{"formula": "O vacancy near the o-Hf0.5Zr0.5O2(100)/a-Al2O3 interface", "case": "interface 1, depth 2.3 Å into a-Al2O3, 3 aluminum neighbors", "xc": "TASK", "remark": "one site in one model; a lower structure may be missing; the same calculation in HSE06 missed its lab check", "(+2/0) charge transition level above the VBM of orthorhombic Hf0.5Zr0.5O2 [eV]": 3.69}